DFT results

PBEsol on r²SCAN geometries gives substitutional Na on the Nb site in amorphous NbN (mean over sites) (remark: not checked against measurements; a learned potential made the glass; sites were chosen for an easy hop of the host's atom) a binding energy to a neighbouring Nb vacancy (positive if they attract) of 0.11 eV, a barrier to hop into a neighbouring Nb vacancy of 0.34 eV and an activation energy of the vacancy hop relative to Nb's own (barrier difference less binding) of -1.63 eV.